First-principles data

Task: estimate the PBE+U result for Mn3 O9 Rb1 Ta1 (P$\bar{6}$c2).
Answer: formation energy -2.06 eV per atom

Q: What does PBE give for Cu3 Fe1 (P4/mmm)?
A: The formation energy is 0.08 eV per atom.

Task: estimate the BLYP result for Ge1 Si1 W1 (C2/m) (remark: doubtful: it includes the strain energy of another functional's geometry).
Answer: formation energy 0.27 eV per atom

Task: estimate the r2SCAN result for 2H delafossite AuAlO$_{2}$ (remark: doubtful: it includes the strain energy of another functional's geometry).
Answer: formation energy -2.13 eV per atom

Q: What does PBEsol give for Ba1 Cu1 O4 Zr1 (I4mm)?
A: The formation energy is -2.36 eV per atom.

Q: What does PBE+SOC give for C1 Hf1 N1 Ti1 (P3m1) (remark: doubtful: it includes the strain energy of another functional's geometry)?
A: The formation energy is -1.14 eV per atom.

Task: estimate the PBEsol result for Au1 Ge1 Ni2 (Fm$\bar{3}$m).
Answer: formation energy -0.08 eV per atom

Q: What does PBE give for Al1 La1 Si1 (I4$_{1}$md)?
A: The formation energy is -0.69 eV per atom.

Q: What does LDA give for Cd1 Se4 Sn3 (P4mm)?
A: The formation energy is -0.18 eV per atom.

Task: estimate the PBEsol result for Ag1 N4 Sc2 Ti1 (P$\bar{6}$m2).
Answer: formation energy -1.16 eV per atom

Task: estimate the MACE-MPA-0 (machine-learned potential) result for Au1 Ga1 O2 (P6$_{3}$/mmc).
Answer: formation energy -1.28 eV per atom

Q: What does LDA give for La1 Mg2 (P6$_{3}$/mmc)?
A: The formation energy is 0.01 eV per atom.

Task: estimate the MACE-MPA-0 (machine-learned potential) result for Co1 Fe1 Ni6 (P4/mmm).
Answer: formation energy -0.03 eV per atom

Q: What does MACE-MPA-0 (machine-learned potential) give for As1 S1 Sb3 Se3 Te2 (Cm) (remark: doubtful: it includes the strain energy of another functional's geometry)?
A: The formation energy is -0.10 eV per atom.

Q: What does r2SCAN give for C1 O4 Pb1 (I4$_{1}$md) (remark: doubtful: it includes the strain energy of another functional's geometry)?
A: The formation energy is -0.93 eV per atom.

Q: What does PBEsol give for CaZn3O4 (I-42m)?
A: The formation energy is -1.82 eV per atom.

Q: What does PET-MAD-S 1.6+D3(BJ) (machine-learned potential) give for N2 Sc1 Y1 (Cm)?
A: The formation energy is -2.13 eV per atom.

Task: estimate the PET-MAD-S 1.6+D3(BJ) (machine-learned potential) result for Ga4 S3 Se1 (P3m1).
Answer: formation energy -0.80 eV per atom

Task: estimate the LDA result for Ga4 S1 Se2 Te1 (P3m1) (remark: doubtful: it includes the strain energy of another functional's geometry).
Answer: formation energy -0.51 eV per atom

Task: estimate the PET-OMat-S (machine-learned potential) result for B4 Cr1 W1 (P$\bar{6}$m2).
Answer: formation energy -0.36 eV per atom

Task: estimate the PBE result for CuPt-ordered InAlP2 (R3m).
Answer: formation energy -0.40 eV per atom

Q: What does rVV10 give for Hf2SeTe3 (P3m1)?
A: The formation energy is -0.74 eV per atom.

Task: estimate the PET-OMAD-S (machine-learned potential) result for Ga1 P2 Sb1 (P$\bar{4}$m2).
Answer: formation energy 0.15 eV per atom

Q: What does SevenNet-0+D3(BJ) (machine-learned potential) give for Li1 Nb1 O6 Sb2 (P4mm)?
A: The formation energy is -1.70 eV per atom.

Task: estimate the r2SCAN result for O6 Ti1 Y3 (P$\bar{6}$2m).
Answer: formation energy -3.48 eV per atom

Q: What does PET-OMat-S (machine-learned potential) give for As1 Mg3 P1 (Pmm2)?
A: The formation energy is -0.58 eV per atom.

Task: estimate the vdW-DF-cx result for CdZnO2 (P3m1).
Answer: formation energy -1.40 eV per atom

Q: What does PET-OMat-S (machine-learned potential) give for In1 Li1 Pb1 Pt1 (F$\bar{4}$3m)?
A: The formation energy is -0.32 eV per atom.

Q: What does r2SCAN give for a nanosheet of Cl2 Mn1 (remark: not the ground state)?
A: The formation energy is -1.62 eV per atom.

Q: What does PBE give for Bi2 Co3 Cr3 (P$\bar{6}$m2)?
A: The formation energy is 0.48 eV per atom.

Task: estimate the PBE result for As1 Au2 Bi1 O8 (C2) (remark: doubtful).
Answer: formation energy -0.50 eV per atom

Q: What does r²SCAN+rVV10 give for Co2 Hf1 Si2 (I4/mmm)?
A: The formation energy is -0.73 eV per atom.